DFT results

Calculations on SrNbF7 (P2_1/m) with r²SCAN+D3(BJ)-ATM yield an enthalpy of formation of -3.74 eV atom⁻¹.

With vdW-DF2, we obtain for Sn4As7N (R3) an enthalpy of formation of 0.18 eV atom⁻¹.

Calculations on AgCu2Pt (I-4m2) with HSE06 (remark: doubtful: it includes the strain energy of another functional's geometry) yield an enthalpy of formation of -0.05 eV atom⁻¹.

With PET-OMat-S (machine-learned potential), we obtain for Co3CuN (Pm-3m) an enthalpy of formation of 0.02 eV atom⁻¹.

Calculations on PdRh3 (P4/mmm) with MS2 (remark: doubtful: it includes the strain energy of another functional's geometry) yield an enthalpy of formation of 0.05 eV atom⁻¹.

Calculations on Sr2In2Al2Te5Se3 (P1) with r²SCAN yield an enthalpy of formation of -1.10 eV atom⁻¹.

Calculations on LiAgPb2Br6 (R3) with r²SCAN yield an enthalpy of formation of -1.17 eV atom⁻¹.

With HSE06, we obtain for CaPdCu4 (F-43m) an enthalpy of formation of -0.24 eV atom⁻¹.

Calculations on SrBeSbH (P3m1) with PET-OMat-S (machine-learned potential) yield an enthalpy of formation of -0.60 eV atom⁻¹.

With LDA, we obtain for BeMgZn2S4 (P-42m) an enthalpy of formation of -1.09 eV atom⁻¹.

With r²SCAN, we obtain for Mg2In2O5 (R3m) an enthalpy of formation of -2.22 eV atom⁻¹.

With HSE06, we obtain for BaCaCu2Zn2 (P-3m1) an enthalpy of formation of -0.13 eV atom⁻¹.